bare (101̄0) face of beta-Si₃N₄, surface Si atom (bonded to 3 N; 0.2 Å below the adsorbate-free surface's top heavy atom) beside reacted BCl3 (split into BCl2 (on N) and Cl (on Si)), surface coverage 0.76 nm⁻² | r²SCAN ΔSCF on r²SCAN+rVV10 geometries (remark: its lab check passed, but had no case like this; other products may be lower) | binding energy Eb of the silicon 2p3/2 level with respect to the vacuum level of the surface without adsorbates (calibrated to one measured line) 108.37 eV | binding energy offset of the silicon 2p3/2 photoemission peak from the substrate's own peak 0.98 eV | initial-state contribution to the Si 2p3/2 core-level shift relative to the substrate peak 1.00 eV | ΔBE_final(Si 2p3/2) vs. substrate peak -0.02 eV
amorphous Ga-Zn oxide (Ga:Zn = 1:1), Ga atom (bonded to 4 O; 3.25 Å from the defect) at interstitial H (charge -1; as H on metal; nearest metals Zn at 1.6 Å, Zn at 1.7 Å, Ga at 2.8 Å, Ga at 3.3 Å and Zn at 3.4 Å) | LAK on r²SCAN geometries (remark: such values missed their lab check; a learned potential made the glass; usually not the lowest form at this charge; includes a lasting rearrangement of the glass) | ⁷¹Ga C_Q 12.6 MHz
amorphous In-Zn oxide (In:Zn = 1:3), O atom (bonded to 1 In and 3 Zn; 3.09 Å from the defect) at an O vacancy (charge 0; the missing O was bonded to 4 Zn; nearest metals Zn at 1.6 Å, Zn at 1.8 Å, Zn at 1.9 Å, Zn at 2.1 Å and Zn at 3.5 Å) | r2SCAN (remark: such values missed their lab check; a learned potential made the glass) | ¹⁷O quadrupolar coupling constant C_Q 2.23 MHz | asymmetry parameter η of the electric field gradient tensor 0.83
BaTiO3 (P4mm), tetragonal perovskite structure, in shear on (010) along [101], other stresses relaxed | r2SCAN (remark: in r2SCAN the structure is unstable, or nearly so, even before it's strained; the structure may change to another form before the highest stress) | shear component of the Cauchy stress at an imposed shear strain of 15.8% 10.3 GPa | shear component of the Cauchy stress at an imposed shear strain of 17.5% 10.4 GPa | shear component of the Cauchy stress at an imposed shear strain of 19.2% 10.2 GPa | shear component of the Cauchy stress at an imposed shear strain of 21% 10.2 GPa | shear component of the Cauchy stress at an imposed shear strain of 24.5% 10.5 GPa | shear component of the Cauchy stress at an imposed shear strain of 28% 11.1 GPa
the aqueous cleavage of the Ta-O bond of TaO(OH)2-OTaO(OH)2 (a cluster model of Ta2O5) by HF2⁻ with NH4⁺, 3 further explicit waters, etchant at 1 mol/L, its parts already together, a path on which the metal first binds the new group | ωB97M-V/C-PCM//B3LYP-D4 (remark: this method missed its lab check; the vibrations don't confirm a saddle; includes the metal's uptake of water; the metal may hold too few waters; forms with a further bridge, which can be much lower, were left out) | free energy of the second transition state (formation of the Ta–F bond) relative to the isolated reactants at 25 °C -152.3 kJ/mol
zinc-blende ZnS, vacancy–Ag defect pair (V_Zn–Ag_Zn), charge -1, atom: Ag with 4 S at 2.46 to 3.08 Å, part of the defect | HSE06 ΔSCF on r²SCAN geometries (remark: such values missed their lab check, which had only other elements) | Ag 3d core-level shift with respect to Ag_Zn in the -1 charge state 0.48 eV
wurtzite GaN (P63mc), Al on Ga's site next to Ca on Ga's site, charge +1, spin 1, about C1 symmetry, nucleus: Ga with 4 N at 1.93 to 1.96 Å, 1.96 Å from the atom with the most spin | HSE06 (remark: the isotropic part lacks core polarization) | smallest-magnitude principal value of the ⁶⁹Ga hyperfine tensor -48.9 MHz | ⁶⁹Ga principal hyperfine coupling constant (second largest in magnitude) -51.1 MHz | principal value of A(⁶⁹Ga) with the greatest magnitude -52.3 MHz
N(CH₃)₂ dissociation step Al(N(CH₃)₂)3* → Al(N(CH₃)₂)2* + N(CH₃)₂* on Al-terminated RuAl(100), O precoverage 16.1 nm⁻², surface cell area 1.61 nm² | RPBE//rev-vdW-DF2 (remark: the surface itself rearranges; counts from the reactant's rearranged layer; the top may be too high, as its layer is in a higher form than the reactant's; may include a further rebuilding of the surface; any barrier to entering the layer is left out; only an estimate, as no saddle converged) | transition-state energy relative to the gas-phase reactant -0.03 eV
uncharged 180° domain wall in SnS-type GeS monolayer, at -2% strain along the armchair axis with the other axis held, started between two rows, two walls per 10 cells | LDA (remark: not checked against measurements; the wall may be at a saddle, and functionals differ widely) | domain-wall energy per unit length (negative when stripes are favoured) 40.53 meV/Å | maximum-slope wall width between rows 8.3 Å | ratio of the peak polar displacement between domain walls to that of the monodomain layer 0.94
transition state for S diffusion into Ti(0001), 1.9 S/nm², most stable subsurface site at depth ≤ 2.15 Å ↔ most stable site at depth 2.15–4.3 Å | rev-vdW-DF2 (remark: magnetic, but relaxed without spin) | maximum host-atom displacement Δr_max 0.99 Å | elastic energy of the host crystal 2.24 eV
non-crystalline In-Zn oxide of metal composition In:Zn = 1:1, In atom (with a share of the trapped electrons; neighbours O at 2.18, 2.21, 2.24 and 2.34 Å; nearest metal Zn at 2.72 Å; 3.32 Å from the defect) at interstitial H (charge -1; as a hydroxyl; nearest metals Zn at 2.5 Å, Zn at 2.6 Å, Zn at 2.7 Å, In at 2.9 Å and Zn at 3.2 Å) | r2SCAN (remark: such values missed their lab check, which had only other elements; a learned potential made the glass; it may ionize in a larger cell; metals trap two of the electrons, and in HSE06 such forms are almost never as stable as charge +1) | C_Q(¹¹⁵In) -141 MHz | asymmetry parameter η of the electric field gradient tensor 0.85
F on O's site in amorphous InGaZnO4, at an O site originally bonded to Ga at 1.82 Å, Zn at 2.01 Å, In at 2.11 Å, Fermi level at the conduction band minimum, against ½F2 and ½O2 | HSE06 (remark: a learned potential made the glass; not checked against measurements; one site in one model; includes a lasting rearrangement of the glass) | defect formation energy E^f[X^q] for q = +1 -0.70 eV